First-principles data

additional F atom in a-Ta75Si25, in one cell, at the highest saddle of the easiest endless path, with nearby atoms Ta 2.08, Ta 2.11, Ta 2.16, Ta 2.63 Å away / r²SCAN (remark: a learned potential made the glass) / ν_imag of F, frozen host, lowest of three modes: 169 cm⁻¹ / ν_2 of F (fixed host, ν_1 ≤ ν_2 ≤ ν_3): 342 cm⁻¹ / F vibrational frequency (frozen host, highest of three modes): 527 cm⁻¹